PBEsol predicts that Ga2Al2NP3 [P3m1] has a GH of 48.85 GPa, a Young's modulus E in the Hill approximation of 125.7 GPa, an elastic stiffness c11 of 160.7 GPa, an elastic stiffness c12 of 69.12 GPa, an elastic stiffness c13 of 53.60 GPa and an elastic stiffness c33 of 210.1 GPa.
MACE-MPA-0 (machine-learned potential) gives CaLaZn [I4mm] a GH of 18.72 GPa, a Young's modulus E in the Hill approximation of 46.43 GPa, an elastic stiffness c11 of 53.12 GPa, an elastic stiffness c12 of 16.36 GPa, an elastic stiffness c13 of 19.96 GPa and an elastic stiffness c33 of 49.20 GPa.